DFT results

Calculations on ZrMoSi [P-62m, no. 189] with DFT (r2SCAN) yield a ΔEf of -0.67 eV/atom.